Simulation summary

* TiV2O4 (Fd-3m): r²SCAN+rVV10 volume per atom 10.8 A^3/atom
* SnVO4 (Cmmm), gap: HSE06, wavelength: 225, period: 100, width: 30, height: 150: r²SCAN+U with the gap of HSE06, with independent particles thin-film refractive index (n) at λ = 225 nm 2.45, 225 nm k value of the film 1.13
* Li2GeSe3 (Cmc21): HSE06 theoretical band gap E_g 2.58 eV
* CsCl3 (Pnma): r²SCAN m_e* 39.24 m_0
* Hf2Sb3Te (Pnnm): r²SCAN+rVV10 B_0 85 GPa
* In3Se2S2 (C2/m): r²SCAN+rVV10, from the Fermi surface mean plasma energy ħω_p 3.52 eV
* GdCuW2O8 (P-1): r²SCAN+U (remark: with a line 89% as strong at 816 cm⁻¹) strongest IR peak wavenumber 591 cm^-1
* Mg2Sn2As3P (C2), temperature: 300, mass of: P, mass: 74.9: Boltzmann equation in r²SCAN, with P's mass set to 74.9 directionally averaged κ_L at room temperature from the r2SCAN phonon BTE with one element's mass altered 13.61 W/(m·K), r2SCAN Boltzmann-transport lattice thermal conductivity κ_l along the best-conducting direction at room temperature after mass substitution on one element 14.95 W/(m·K), κ_lat along the lowest-conductivity axis (T = 300 K, BTE, r²SCAN, mass of one atomic species changed) 12.62 W/(m·K), lattice thermal conductivity anisotropy κ_max/κ_min at room temperature with one element's mass changed (BTE, r2SCAN) 1.18, isotopically pure average lattice thermal conductivity at room temperature (r2SCAN, BTE, one element's mass changed) 13.88 W/(m·K), mean relative phonon linewidth at room temperature (BTE, r2SCAN, one element's mass changed) 0.67 %
* CaCdSi2P4 (I-4): r²SCAN net spin moment 0.00 μB per atom
* LaIrIn2 (Cmcm), (010) surface: PBEsol specific surface energy 0.96 J m-2
* Dy2Cr2Fe12Al3 (12-32) surface (R-3m): r²SCAN specific surface energy 1.82 J m-2
* Pt4SeS3 (I-42m): r²SCAN (remark: without LO-TO splitting) highest Γ-point phonon frequency 442 cm^-1